hexagonal Co(10-10)/trigonal AgScSe2(10-12) interface
functional: r2SCAN+rVV10
shortest distance across: 2.30 Å
interface dipole: 0.23 eV

tetragonal Zr9S2(001)/cubic RuSi(100) interface
functional: r2SCAN+rVV10
shortest distance across: 2.53 Å
interface dipole: -1.03 eV

Pm-3n V3Sn(110) on F-43m AlAs(110)
functional: r2SCAN+rVV10
shortest distance across: 2.46 Å
interface dipole: -0.66 eV

cubic LiZn(111)/orthorhombic Sn2S3(001) interface
functional: r2SCAN+rVV10
shortest distance across: 2.35 Å
interface dipole: -1.89 eV

cubic LaZn(100)/cubic CaO(100) interface
functional: r2SCAN+rVV10
shortest distance across: 2.07 Å
interface dipole: 2.47 eV

cubic Pt(111)/tetragonal SnO2(101) interface
functional: r2SCAN+rVV10
shortest distance across: 2.02 Å
interface dipole: -0.58 eV

cubic VN(100)/trigonal La2O3(0001) interface
functional: r2SCAN+rVV10
shortest distance across: 2.06 Å
interface dipole: 0.53 eV

tetragonal SrNb4O6(001)/tetragonal InPS4(100) interface
functional: r2SCAN+rVV10
shortest distance across: 2.94 Å
interface dipole: -4.05 eV

hexagonal PtSn(10-11)/orthorhombic GeSe(100) interface
functional: r2SCAN+rVV10
shortest distance across: 2.42 Å
interface dipole: 0.50 eV

P4/mmm TiAl(101) on R-3c AlF3(10-11)
functional: r2SCAN+rVV10
shortest distance across: 1.94 Å
interface dipole: -2.19 eV

tetragonal Y2Ge2O7(001)/tetragonal PtS(101) interface
functional: r2SCAN+rVV10
shortest distance across: 2.03 Å

monoclinic CuAl(001)/cubic ZnSe(100) interface
functional: r2SCAN+rVV10
shortest distance across: 2.44 Å
interface dipole: -0.25 eV